First-principles data

compound & system & functional & remark & result \\
\hline
clean (-111) face of ZrO$_2$ in the monoclinic phase & Ga atom (bonded to 3 C, and to O of the surface) of intact adsorbed GaEt3, coverage 0.75 per nm² & HSE06 ΔSCF on r²SCAN+rVV10 geometries & its lab check passed, but had no case like this; its calibration, in a metal, may not carry over & E$_B$(Ga 2p3/2) (adsorbate-free surface E$_{vac}$ = 0, calibrated to one experimental line) 1120.91 eV \\
clean GaAs(110) & surface Ga atom (bonded to 3 As, and to O of the adsorbate; 0.5 Å below the adsorbate-free surface's top heavy atom) beside intact adsorbed H2O, coverage 0.74 per nm² & PBEsol ΔSCF on r²SCAN+rVV10 geometries & its lab check passed, but had no case like this; its calibration, in a metal, may not carry over & E$_B$(Ga 2p3/2) (adsorbate-free surface E$_{vac}$ = 0, calibrated to one experimental line) 1121.85 eV \\
hydroxylated (010) face of beta-Ga$_2$O$_3$ bearing 5.8 terminal and 5.8 bridging OH groups per square nanometer & surface Ga atom (bonded to 3 O, and to 2 F of the adsorbate; 1.5 Å below the adsorbate-free surface's top heavy atom) beside reacted MoF6 (split into F5MoO (with O from the slab, on Ga) and F (on Ga)), coverage 0.73 per nm² & PBEsol ΔSCF on r²SCAN+rVV10 geometries & its lab check passed, but had no case like this; its calibration, in a metal, may not carry over; other products may be lower & E$_B$(Ga 2p3/2) (adsorbate-free surface E$_{vac}$ = 0, calibrated to one experimental line) 1122.62 eV \\
clean In$_{0.5}$Ga$_{0.5}$As(110) & surface Ga atom (bonded to 3 As, and to O of the adsorbate; 0.6 Å below the adsorbate-free surface's top heavy atom) beside intact adsorbed acetylacetone (enol), coverage 0.69 per nm² & HSE06 ΔSCF on r²SCAN+rVV10 geometries & its lab check passed, but had no case like this; the alloy is an ordered stand-in; its calibration, in a metal, may not carry over & E$_B$(Ga 2p3/2) (adsorbate-free surface E$_{vac}$ = 0, calibrated to one experimental line) 1122.00 eV \\
clean GaN(10-10) & surface Ga atom (bonded to 3 N, and to C of the adsorbate; 0.2 Å above the adsorbate-free surface's top heavy atom) beside reacted SiHMe3 (split into C2H7Si (on N) and CH3 (on Ga)), coverage 1.01 per nm² & PBEsol ΔSCF on r²SCAN+rVV10 geometries & its lab check passed, but had no case like this; its calibration, in a metal, may not carry over; other products may be lower & E$_B$(Ga 2p3/2) (adsorbate-free surface E$_{vac}$ = 0, calibrated to one experimental line) 1121.78 eV \\
rutile SnO$_2$(110) bearing terminal and bridging OH at 4.7 and 4.7 nm⁻² respectively & Ga atom (in C2H5Ga; bonded to C, and to 4 O of the surface) of the adsorbed product of the step O-H* + O-GaEt2* → (O)2GaEt* + C2H6 (earlier: GaEt3 binds at O-H and loses Et as C2H6), coverage 0.78 per nm² & HSE06 ΔSCF on r²SCAN+rVV10 geometries & its lab check passed, but had no case like this; its calibration, in a metal, may not carry over; the product may have lower forms & E$_B$(Ga 2p3/2) (adsorbate-free surface E$_{vac}$ = 0, calibrated to one experimental line) 1123.15 eV \\
bare Ta(110) & Ga atom (in C2H5Ga; bonded to C, and to 3 Ta of the surface) of reacted GaEt3 (split into C2H5Ga (on Ta), C2H5 (on Ta), C2H4 (on Ta) and H (on Ta)), coverage 0.81 per nm² & PBEsol ΔSCF on r²SCAN+rVV10 geometries & its lab check passed, but had no case like this; its calibration, in a metal, may not carry over; other products may be lower & Ga 2p3/2 core-level binding energy relative to E$_F$ (calibrated against one experimental peak) 1115.94 eV \\